Relaxed structures from a DFT study of these cases:
- an O vacancy with added H and F near the interface of Al2O3 on GaN(0001)
- an O vacancy near the interface of Al2O3 on GaN(0001)

They can include metastable forms and reference structures, such as a clean host or a free molecule. Learned potentials proposed many of the starting structures, and made any amorphous part.

A periodic cell (Al52FGa75H5N75O78), relaxed in HSE06:
286
Lattice="11.4785 0 0 -0.4415 11.47 0 -0.3313 -0.3754 23.6772" pbc="T T T"
N 7.854 5.497 0.044
N 0.792 10.09 0.042
N 8.734 2.458 0.122
N 2.52 4.006 0.077
N 10.95 4.784 0.13
N 6.532 0.172 0.243
N 0.331 1.689 0.202
N 4.743 6.267 0.174
N 6.955 8.556 0.158
N 3.899 9.365 0.19
N 1.678 7.063 0.26
N 10.038 7.834 0.293
N 9.149 10.894 0.282
Ga 5.153 1.486 0.679
Ga 2.154 2.196 0.705
Ga 7.345 3.739 0.682
Ga 2.541 10.628 0.749
Ga 10.469 3.009 0.78
Ga 4.306 4.467 0.752
Ga 1.221 5.242 0.806
Ga 9.569 6.004 0.804
Ga 6.549 6.751 0.777
Ga 3.475 7.574 0.824
Ga 0.335 8.358 0.836
Ga 5.661 9.828 0.836
Ga 10.96 11.337 0.803
Ga 8.293 0.731 0.859
Ga 8.678 9.088 0.886
N 5.176 1.441 2.671
N 2.105 2.2 2.678
N 10.491 2.97 2.73
N 7.386 3.728 2.683
N 4.298 4.489 2.717
N 1.219 5.261 2.748
N 6.521 6.786 2.738
N 2.533 10.62 2.715
N 10.944 11.371 2.745
N 8.277 0.691 2.785
N 9.601 6.013 2.755
N 3.429 7.562 2.761
N 0.344 8.328 2.771
N 8.712 9.09 2.81
N 5.638 9.853 2.772
Ga 5.63 3.214 3.34
Ga 6.496 0.184 3.377
Ga 3.425 0.935 3.35
Ga 0.345 1.695 3.362
Ga 8.713 2.483 3.38
Ga 2.541 3.974 3.365
Ga 10.931 4.749 3.389
Ga 7.829 5.496 3.369
Ga 4.753 6.271 3.365
Ga 1.664 7.042 3.398
Ga 10.047 7.801 3.392
Ga 6.946 8.566 3.413
Ga 3.86 9.354 3.383
Ga 0.787 10.11 3.405
Ga 9.168 10.882 3.404
N 6.502 0.178 5.327
N 3.416 0.929 5.311
N 0.335 1.686 5.319
N 8.721 2.464 5.337
N 5.63 3.218 5.302
N 2.53 3.976 5.324
N 10.928 4.743 5.34
N 7.832 5.508 5.323
N 4.747 6.284 5.32
N 1.653 7.036 5.347
N 10.047 7.8 5.342
N 3.855 9.348 5.337
N 0.772 10.098 5.348
N 6.951 8.581 5.357
N 9.168 10.875 5.351
Ga 4.305 4.492 5.937
Ga 11.376 -0.093 5.99
Ga 8.271 0.673 5.974
Ga 5.176 1.446 5.967
Ga 2.092 2.192 5.976
Ga 10.493 2.956 5.976
Ga 7.386 3.731 5.972
Ga 1.211 5.251 5.985
Ga 9.595 6.016 5.971
Ga 6.516 6.788 5.964
Ga 3.421 7.557 5.964
Ga 0.329 8.313 5.987
Ga 8.73 9.084 5.98
Ga 5.623 9.867 5.973
Ga 2.531 10.623 5.979
N -0.094 -0.112 7.943
N 8.27 0.656 7.928
N 5.162 1.452 7.919
N 2.083 2.185 7.935
N 10.5 2.941 7.932
N 7.386 3.729 7.926
N 4.302 4.505 7.878
N 9.589 6.009 7.92
N 6.524 6.804 7.911
N 3.412 7.56 7.922
N 0.326 8.302 7.941
N 8.744 9.078 7.928
N 5.617 9.883 7.924
N 2.516 10.619 7.93
N 1.199 5.246 7.95
Ga 8.721 2.441 8.542
Ga 2.561 3.971 8.543
Ga 4.758 6.28 8.512
Ga 6.959 8.609 8.531
Ga 3.851 9.36 8.539
Ga 6.491 0.204 8.591
Ga 3.412 0.921 8.585
Ga 0.327 1.655 8.609
Ga 5.603 3.237 8.56
Ga 10.89 4.735 8.576
Ga 7.828 5.517 8.573
Ga 1.647 7.037 8.563
Ga 10.044 7.777 8.587
Ga 0.77 10.071 8.612
Ga 9.176 10.866 8.58
N 4.773 6.328 10.443
N 8.729 2.438 10.472
N 5.581 3.276 10.495
N 2.585 3.955 10.477
N 10.861 4.729 10.541
N 7.801 5.517 10.54
N 10.046 7.74 10.54
N 6.968 8.662 10.459
N 3.835 9.365 10.489
N 9.2 10.869 10.522
N 6.45 0.262 10.557
N 3.387 0.907 10.55
N 0.317 1.61 10.598
N 1.663 7.01 10.558
N 0.784 10.002 10.578
Ga 1.225 5.183 11.025
Ga 3.447 7.564 10.975
Ga 2.089 2.204 11.126
Ga 10.466 2.916 11.125
Ga 7.375 3.701 11.06
Ga 6.505 6.853 11.102
Ga 8.753 9.098 11.1
Ga 5.616 9.915 11.096
Ga 8.272 0.664 11.19
Ga 5.092 1.553 11.205
Ga 2.516 10.595 11.211
Ga 4.324 4.62 11.261
Ga 9.53 6.004 11.277
Ga 0.309 8.222 11.256
Ga -0.532 11.254 11.292
H 3.187 5.407 12.514
H 8.377 0.552 12.724
O 0.92 4.981 12.829
O 6.575 7.45 12.838
O 7.438 3.151 12.851
O 5.357 4.855 12.927
F 3.886 7.671 12.875
O 9.068 8.957 12.93
O 5.293 9.984 12.906
O 4.651 2.118 13.038
O 1.871 2.421 12.961
O 10.458 2.918 13.084
O 9.023 6.13 13.139
O -0.257 10.694 13.093
O 2.545 10.795 13.096
O 0.212 7.83 13.152
Al 5.818 3.333 13.7
Al 8.14 7.667 13.676
Al 0.585 3.487 13.755
Al 8.841 2.844 13.892
Al 0.826 6.345 13.927
Al 5.331 8.386 13.87
Al 4.072 5.669 13.977
Al 4.131 10.878 13.996
Al 10.563 9.182 14.076
Al 3.056 2.393 14.309
Al 1.121 11.086 14.296
O 2.425 6.241 14.724
O 8.704 1.316 14.798
O 4.083 3.923 14.903
O -0.29 5.285 14.899
Al 9.352 5.737 14.918
O 6.952 8.611 14.88
O 5.608 0.463 14.97
O 5.039 6.833 14.99
O 4.259 9.411 15.007
O 3.179 0.751 15.137
O 9.601 7.636 15.114
O 0.483 0.746 15.203
O 8.95 4.021 15.15
O 0.694 9.568 15.225
O 9.452 10.248 15.231
O 6.621 2.972 15.262
O 1.487 3.092 15.266
Al 10.207 0.492 15.405
Al 7.071 1.157 15.597
O 7.523 5.943 15.662
Al 7.974 9.622 15.95
Al 6.461 7.289 16.114
Al 7.462 4.229 16.284
Al 4.557 0.859 16.468
Al 2.443 6.553 16.452
Al 0.727 2.04 16.586
O 7.278 11.078 16.569
Al 4.327 4.053 16.686
Al -0.124 5.192 16.675
Al 4.083 9.184 16.7
O 10.409 1.547 16.802
O 0.741 6.7 16.86
O 2.626 8.244 16.851
Al 0.934 8.949 16.871
O 9.725 5.843 16.981
Al 9.572 7.62 17.054
O 7.935 8.276 17.108
O 6.183 1.427 17.203
O 3.86 2.423 17.189
O 5.315 8.03 17.346
O 5.911 4.563 17.361
O 3.191 5.266 17.399
O 10.71 8.923 17.44
O 0.155 3.658 17.47
O 4.01 10.788 17.465
O 8.514 3.827 17.76
Al 9.556 2.46 18.003
Al 7.167 0.349 18.079
O 1.587 1.424 18.091
O 1.524 9.825 18.448
O 8.528 1.178 18.726
Al 9.056 5.365 18.708
Al 3.287 2.321 18.882
O 9.675 7.214 19.021
Al 5.066 7.682 19.069
Al 10.293 9.357 19.116
Al 1.563 -0.023 19.165
Al 5.879 4.637 19.194
O 5.929 10.795 19.263
O -0.613 11.072 19.284
Al 0.335 3.509 19.351
O 2.162 3.687 19.352
O 10.716 4.978 19.425
Al 2.918 5.341 19.374
O 4.638 6.016 19.417
O 3.748 8.833 19.415
O 8.704 10.143 19.398
Al 4.111 10.671 19.371
O 10.584 2.237 19.455
O 1.652 6.655 19.458
O 3.408 0.615 19.58
O 4.807 3.261 19.649
Al 1.935 8.461 19.643
Al 9.885 0.539 19.688
O 7.527 5.192 19.708
Al -0.217 6.685 19.829
O 6.489 8.102 19.945
Al 7.131 9.681 19.875
O 0.099 8.518 20.087
O 1.591 -0.284 21.12
O 6.733 2.103 21.348
O 0.54 3.645 21.296
O 3.039 5.148 21.304
O 3.975 10.631 21.325
O 9.331 0.653 21.413
Al 5.229 2.941 21.542
O 5.793 4.773 21.53
O 2.037 8.655 21.464
O 3.411 2.287 21.568
O 8.963 3.861 21.588
O 10.766 6.318 21.56
O 7.247 9.757 21.644
Al 3.16 0.465 21.678
Al 7.592 5.128 21.654
O 8.009 6.92 21.732
O 4.822 7.646 21.745
O 10.03 9.271 21.757
Al 0.48 9.6 21.769
Al 8.339 2.145 21.918
Al 2.238 3.646 21.857
Al 10.609 4.519 21.925
Al 6.624 8.072 21.899
Al 4.471 5.898 21.99
Al 3.658 9.011 22.012
Al 9.617 7.532 22.145
Al 8.767 10.488 22.138
H 6.237 -0.236 22.902
H -0.025 1.295 22.861
H 1.345 6.713 22.919
N 3.086 0.511 23.657
N 5.256 2.865 23.66

A periodic cell (Al52FGa75H5N75O78, charge +1, net moment 1 μB), relaxed in HSE06:
286
Lattice="11.4785 0 0 -0.4415 11.47 0 -0.3313 -0.3754 23.6772" pbc="T T T"
N 7.852 5.5 0.035
N 0.787 10.09 0.038
N 8.736 2.459 0.114
N 2.521 4.004 0.095
N 10.951 4.788 0.12
N 6.955 8.558 0.149
N 6.535 0.175 0.232
N 0.336 1.688 0.189
N 4.746 6.266 0.153
N 3.9 9.368 0.185
N 1.683 7.064 0.25
N 10.04 7.835 0.29
N 9.149 10.889 0.282
Ga 5.158 1.482 0.678
Ga 2.156 2.192 0.708
Ga 7.352 3.739 0.671
Ga 4.31 4.474 0.749
Ga 2.541 10.625 0.747
Ga 8.297 0.733 0.849
Ga 10.475 3.009 0.762
Ga 1.22 5.247 0.8
Ga 9.574 6.005 0.794
Ga 6.549 6.754 0.764
Ga 3.482 7.574 0.811
Ga 0.34 8.357 0.827
Ga 5.664 9.832 0.824
Ga 10.96 11.34 0.792
Ga 8.68 9.085 0.881
N 5.196 1.444 2.665
N 2.126 2.199 2.672
N 10.514 2.97 2.713
N 7.404 3.73 2.667
N 4.321 4.493 2.709
N 1.241 5.264 2.739
N 9.622 6.015 2.742
N 6.539 6.788 2.723
N 3.452 7.564 2.747
N 2.552 10.623 2.708
N 10.964 11.374 2.731
N 8.296 0.691 2.773
N 0.366 8.333 2.761
N 8.731 9.092 2.801
N 5.655 9.857 2.76
Ga 3.445 0.935 3.341
Ga 0.368 1.694 3.346
Ga 5.652 3.216 3.328
Ga 2.564 3.974 3.347
Ga 7.851 5.5 3.345
Ga 6.518 0.186 3.363
Ga 8.737 2.485 3.354
Ga 10.954 4.748 3.37
Ga 4.774 6.274 3.352
Ga 1.688 7.047 3.378
Ga 10.07 7.804 3.372
Ga 6.965 8.569 3.392
Ga 3.879 9.357 3.368
Ga 0.807 10.115 3.391
Ga 9.191 10.886 3.385
N 6.538 0.179 5.314
N 3.451 0.933 5.303
N 0.38 1.684 5.302
N 8.76 2.465 5.308
N 5.668 3.221 5.292
N 2.573 3.974 5.305
N 10.972 4.742 5.322
N 7.872 5.515 5.298
N 4.782 6.287 5.31
N 1.696 7.043 5.325
N 10.088 7.808 5.322
N 6.985 8.586 5.335
N 3.887 9.354 5.324
N 0.81 10.11 5.335
N 9.211 10.883 5.332
Ga 8.312 0.677 5.944
Ga 5.211 1.445 5.945
Ga 10.535 2.947 5.938
Ga 7.435 3.736 5.931
Ga 4.342 4.495 5.917
Ga 1.263 5.256 5.946
Ga 9.64 6.021 5.933
Ga 6.557 6.793 5.932
Ga 3.458 7.565 5.945
Ga 8.767 9.094 5.942
Ga 5.656 9.867 5.946
Ga -0.063 -0.087 5.982
Ga 2.131 2.198 5.964
Ga 0.375 8.323 5.953
Ga 2.568 10.63 5.968
N -0.038 -0.102 7.945
N 8.323 0.66 7.901
N 5.211 1.447 7.901
N 2.135 2.199 7.933
N 10.557 2.919 7.889
N 7.459 3.739 7.885
N 4.356 4.506 7.87
N 1.283 5.255 7.91
N 9.661 6.015 7.883
N 6.579 6.811 7.882
N 3.465 7.57 7.912
N 0.397 8.318 7.904
N 8.791 9.095 7.889
N 5.661 9.875 7.899
N 2.568 10.633 7.927
Ga 6.548 0.19 8.54
Ga 8.782 2.443 8.497
Ga 5.684 3.233 8.483
Ga 2.612 3.973 8.535
Ga 10.976 4.714 8.479
Ga 7.897 5.533 8.522
Ga 4.816 6.29 8.468
Ga 1.696 7.044 8.53
Ga 10.109 7.802 8.513
Ga 7.015 8.615 8.488
Ga 3.897 9.372 8.522
Ga 3.455 0.936 8.586
Ga 0.39 1.664 8.616
Ga 0.825 10.079 8.603
Ga 9.227 10.873 8.558
N 8.792 2.442 10.442
N 5.706 3.259 10.419
N 11.012 4.656 10.406
N 4.832 6.321 10.422
N 10.133 7.801 10.444
N 7.032 8.667 10.426
N 6.529 0.218 10.496
N 2.668 3.973 10.514
N 7.89 5.554 10.496
N 1.719 7.019 10.545
N 3.882 9.371 10.494
N 9.25 10.879 10.516
N 3.441 0.935 10.558
N 0.402 1.625 10.632
N 0.849 10.019 10.579
Ga 3.5 7.569 10.928
Ga 7.482 3.733 10.972
Ga 1.271 5.196 10.992
Ga 6.581 6.884 11.039
Ga 8.324 0.666 11.142
Ga 5.212 1.511 11.128
Ga 10.524 2.923 11.096
Ga 4.437 4.545 11.053
Ga 9.732 5.997 11.142
Ga 8.823 9.086 11.056
Ga 5.676 9.897 11.063
Ga 2.164 2.226 11.236
Ga 0.361 8.24 11.235
Ga 2.565 10.629 11.218
Ga -0.477 11.272 11.269
H 8.338 0.685 12.686
O 1.109 5.061 12.838
O 6.553 7.419 12.817
O 4.981 1.927 12.905
O 7.451 3.515 12.863
O 4.846 4.745 12.915
F 3.851 7.396 12.89
O 9.097 8.896 12.904
O 5.311 9.873 12.882
O 1.862 2.536 13.097
O 10.405 3.009 13.062
O -0.243 10.745 13.082
O 2.571 10.859 13.13
H 7.919 5.371 13.213
O 0.231 7.909 13.182
O 8.587 6.01 13.497
Al 5.773 3.301 13.598
Al 8.089 7.736 13.733
Al 0.46 3.649 13.779
Al 8.797 2.908 13.9
Al 0.771 6.397 13.936
Al 5.311 8.286 13.872
Al 4.183 10.781 13.928
Al 10.585 9.255 14.039
Al 4.005 5.66 14.21
Al 1.11 11.222 14.308
O 8.595 1.341 14.742
Al 2.727 2.549 14.66
O -0.384 5.253 14.802
O 2.381 6.256 14.776
O 6.924 8.583 14.913
O 5.458 0.4 15.012
O 5.084 6.778 15.035
O 4.214 9.315 14.973
O 0.347 0.846 15.145
O 3.906 3.936 15.057
O 9.551 7.598 15.146
O 6.507 2.982 15.209
Al 9.209 5.722 15.176
O 9.403 10.241 15.181
O 2.958 0.892 15.27
O 8.893 3.965 15.27
O 0.685 9.722 15.253
Al 10.085 0.499 15.367
O 1.216 3.242 15.414
Al 6.951 1.146 15.555
O 7.447 5.875 15.938
Al 7.957 9.623 15.979
Al 6.464 7.296 16.22
Al 7.357 4.133 16.4
Al 4.438 0.85 16.491
Al 2.337 6.523 16.544
O 7.227 11.091 16.531
Al -0.164 4.985 16.597
Al 0.542 1.953 16.66
Al 4.006 9.145 16.684
Al 4.283 4.027 16.819
O 10.268 1.384 16.864
O 0.689 6.421 16.934
O 2.492 8.247 16.854
Al 0.93 9.199 16.909
O 9.729 5.793 16.992
Al 9.598 7.598 17.093
O 7.941 8.283 17.133
O 6.109 1.427 17.171
O 3.774 2.406 17.264
O 5.249 8.021 17.365
O 10.736 8.918 17.448
O 3.92 10.756 17.437
O -0.127 3.505 17.541
O 5.859 4.458 17.474
O 3.195 5.292 17.466
O 8.46 3.788 17.831
Al 9.551 2.451 18.047
Al 7.119 0.369 18.058
O 1.462 1.394 18.114
O 1.518 9.892 18.495
Al 9.03 5.328 18.726
O 8.457 1.179 18.76
Al 3.274 2.337 18.98
O 9.676 7.205 18.996
Al 5.024 7.68 19.105
Al 10.251 9.329 19.141
Al 1.497 0.005 19.236
O 5.867 10.792 19.22
O 2.093 3.688 19.328
Al 5.855 4.633 19.305
O -0.662 11.034 19.336
Al 0.271 3.458 19.418
Al 2.88 5.337 19.409
O 3.701 8.827 19.406
O 8.652 10.124 19.363
Al 4.048 10.665 19.356
O 10.528 2.182 19.536
O 10.676 4.947 19.485
O 4.609 6.016 19.477
O 1.639 6.659 19.478
O 3.361 0.62 19.584
Al 9.816 0.498 19.696
O 4.758 3.257 19.703
O 7.515 5.212 19.735
Al 1.901 8.463 19.658
Al -0.222 6.663 19.819
O 6.466 8.109 19.936
Al 7.077 9.702 19.868
O 0.082 8.506 20.08
O 1.557 -0.265 21.149
O 0.523 3.618 21.322
O 3.011 5.13 21.315
O 3.945 10.63 21.31
O 9.282 0.626 21.421
O 6.714 2.1 21.351
O 5.785 4.767 21.508
O 2.014 8.669 21.47
O 3.371 2.278 21.568
Al 5.213 2.925 21.586
O 8.947 3.859 21.593
O 10.762 6.325 21.56
O 7.212 9.767 21.635
Al 3.139 0.458 21.698
Al 7.592 5.134 21.669
O 8.002 6.931 21.729
O 4.804 7.653 21.733
O 10.006 9.269 21.738
Al 0.455 9.605 21.777
Al 8.327 2.139 21.908
Al 2.214 3.638 21.894
Al 10.592 4.525 21.914
Al 6.613 8.076 21.892
Al 4.456 5.9 21.966
Al 3.64 9.015 22.011
Al 9.611 7.531 22.146
Al 8.738 10.476 22.145
H -0.012 1.293 22.848
H 6.242 -0.23 22.891
H 1.346 6.713 22.91
N 3.089 0.509 23.661
N 5.252 2.865 23.652
